Simulation summary

cubic MgRhPdSb (#216) was studied in HSE06, where its computed VBM–CBM gap equals 0.0 eV.